DFT results

With DFT (r2SCAN), we obtain for NiAg₂F₆ in P4₂/mnm a Curie temperature of 110 K, a mean field temperature of 209 K and a magnon bandwidth of 120 meV.
With r²SCAN+rVV10 with HSE06 band edges, we obtain for I-42d ZnSnAs2(100) on F-43m GaSb(100), fit 2 (remark: not checked against measurements) a conduction offset (film less substrate) of -0.34 eV.